Calculated properties

B2GP-PLYP-D3(BJ)//ωB97X-D3(BJ) predicts that the gas-phase dissociative ionization e⁻ + MoCp2Me2 → MoCpMe2 + Cp⁺ + 2 e⁻ (remark: not checked against measurements; a ground state's spin is unsure) has a thermodynamic threshold energy at 0 K of 12.40 eV.
r2SCAN-D4//ωB97X-D3(BJ) predicts that the gas-phase dissociative electron attachment e⁻ + (CF3CO)2O → CF3C(O)OCO⁻ (as loosely held pieces) + CF3 (parent molecule: trifluoroacetic anhydride) (remark: not checked against measurements) has a thermodynamic threshold energy at 0 K of -0.32 eV.